At the PBEsol on HSE06 geometries level, the Mg_Si–N_O center in alpha-quartz SiO2 (charge +1, spin 1, about C1 symmetry, nucleus: O with 1 Si at 1.57 Å and 1 Mg at 1.84 Å, 2.86 Å from the atom with the most spin) shows an a_iso(¹⁷O) of -1.16 MHz, an A_dip(¹⁷O) (A∥ = A_iso + 2A_dip) of -2.69 MHz, a C_Q(¹⁷O) of -2.18 MHz and a ∫(ρ↑ − ρ↓) dV over the atom's Voronoi cell of 0.033 electrons.